Computed values

With PBEsol on rescaled r²SCAN geometries, we obtain for N trapped at a vacancy of Ni in NiSi2 (Fm-3m) (N next to 3 Si, including the vacancy's formation, N taken from N2 gas, removed Ni referred to the pure element) (remark: not checked against measurements) a solution energy without ZPE correction of 2.61 eV and an energy of dissolution (r2SCAN ZPVE included) of 2.65 eV.
With optB86b-vdW on r²SCAN geometries, we obtain for nickel on the tantalum site in hexagonal Ta₅N₆ (tantalum nitride) (P6₃/mcm, no. 193) (most favorable crystallographically distinct site) (remark: not checked against measurements) a dissolution energy of Ni with elemental bulk Ni and Ta as reference states of 2.22 eV.